Computed values

We ran r2SCAN+DMFT at 600 K with J = 1.2 eV and a fixed double counting, paramagnetic on trigonal CoNi2 (space group P-3m1) (j: 1.2, double counting: fixed, kelvin: 600) and found that its PM-state E_gap (DMFT) is 0.0 eV, its largest screened local moment along one axis from paramagnetic DMFT is 1.05 Bohr magnetons and its largest single-axis instantaneous local moment from dynamical mean-field theory is 1.72 Bohr magnetons.
We ran r2SCAN+U on monoclinic Ba7SrMn4O12 (space group Pm) and found that its mean atomic volume is 17.4 Å^3/atom.
We ran HSE06 hybrid DFT on orthorhombic Y2ZnTe4 (space group Pnma) and found that its calculated E_gap is 1.67 eV.
We ran HSE06 hybrid DFT on trigonal Cd2Ni(BF4)2F6 (space group P-3) and found that its calculated minimum direct energy gap is 4.15 eV and its calculated band gap in the presence of spin-orbit coupling is 4.10 eV.
When hexagonal TaNCl2 (space group P63/m) is calculated with r2SCAN+rVV10, the elastic shear modulus is 18 GPa and the Young's modulus (Y) is 43 GPa.
When Zr2RhPt7 (space group Cmmm) is calculated with r2SCAN meta-GGA, the mass density is 17.20 g/cm^3, the formation energy with respect to competing phases is 33 meV atom⁻¹, the cohesive energy is 6.51 eV per atom and the Fermi-level density of states is 0.80 per eV per atom.
We ran r2SCAN meta-GGA on orthorhombic Gd2RuO6 (space group P212121) and found that its mass density is 7.13 g/cm^3, its formation energy with respect to competing phases is 35 meV atom⁻¹ and its cohesive energy is 6.02 eV per atom.
When orthorhombic LiBe2BO4 (space group Pmn21) is calculated with HSE06 hybrid DFT, the calculated minimum direct energy gap is 9.91 eV, the mass density is 2.98 g/cm^3 and the formation energy with respect to competing phases is 7 meV atom⁻¹.